Calculations on V<sub>2</sub>Al (P4<sub>2</sub>/mnm, no. 136) (-3.6% biaxial strain parallel to (001)) with PBE yield a volume per atom of 13 Å^3/atom.

With PET-OMat-S (machine-learned potential), we obtain for Nb<sub>4</sub>AlN<sub>5</sub> (C2/m, no. 12) (-3% biaxial strain parallel to (100)) a volume per atom of 10 Å^3/atom.

With PET-MAD-S 1.6+D3(BJ) (machine-learned potential), we obtain for HfTiO4 (P21/m) (at 6 GPa) a volume per atom of 10 Å^3/atom.

With PET-OMat-S (machine-learned potential), we obtain for Hf<sub>2</sub>CN (P4/mmm, no. 123) a volume per atom of 12 Å^3/atom.

Calculations on SnPF (P-6m2) with WC yield a volume per atom of 16 Å^3/atom.

With PBEsol, we obtain for ordered Ba<sub>0.5</sub>Sr<sub>0.5</sub>MoO<sub>3</sub> (P4/mmm, no. 123) (-1.2% biaxial strain parallel to (001)) a volume per atom of 12 Å^3/atom.

Calculations on ordered Hf<sub>0.5</sub>Zr<sub>0.25</sub>Ti<sub>0.25</sub>N (P2/m, no. 10) (-1.5% biaxial strain parallel to (001)) with LAK yield a volume per atom of 11 Å^3/atom.

Calculations on ordered W<sub>0.5</sub>Mo<sub>0.5</sub>O<sub>3</sub> (P4cc, no. 103) (-1% biaxial strain parallel to (100)) with CHGNet 0.3.0 (machine-learned potential) yield a volume per atom of 14 Å^3/atom.